Calculated properties

We ran r2SCAN+rVV10 on the reaction S-S + H2 → S-H + H-S of one molecule with one S-S bond in GeS₂ (amorphous) (at one 2.06 Å bond picked for a low transition state, for a low product and as typical, with the attacked S bonded to 1 S and 1 Ge, and the leaving S to 1 S and 1 Ge at an angle of 101° to the bond, in the product) (remark: a learned potential made the glass) and found that its d(S_attacked–S_leaving) is 3.60 Å, its r(S_attacked–H_mol) for the molecule's attacking atom is 1.35 Å, its attacking hydrogen–transferred hydrogen separation is 2.71 Å and its leaving S–transferred H separation is 1.35 Å.